[DD-r2SCANH with spin-orbit coupling] strontium pyroniobate (Sr2Nb2O7) (space group Cmc2_1, no. 36): theoretical band gap = 5.10 eV [observed: band gap = 3.9 eV (layered perovskite)]
[r2SCAN+rVV10] lithium cobalt niobium oxide Li2Co3NbO8 (space group R-3m, no. 166): theoretical band gap = 1.54 eV
[HSE06] Zn2SnSiAs4 (space group I-4, no. 82): theoretical band gap = 1.35 eV
[HSE06 with spin-orbit coupling] tin telluride Sn2Te5 (space group C2/m, no. 12): theoretical band gap = 0.00 eV
[HSE06] orthorhombic yttrium molybdate (space group Pbcn, no. 60): theoretical band gap = 5.48 eV [observed: Y2Mo3O12 (phase not stated): optical gap = 4.1 eV (undoped, sol-gel sample, absorbs water, optical absorption)]
[HSE06] calcium hafnium ruthenium oxide Ca24Hf3RuO32 (space group Pm-3m, no. 221): theoretical band gap = 2.35 eV
[HSE06] Hf2AlN MAX phase (space group P63/mmc): theoretical band gap = 0.00 eV
[r2SCAN+rVV10] yttrium indium selenide YIn2Se4 (space group R-3m, no. 166): theoretical band gap = 0.00 eV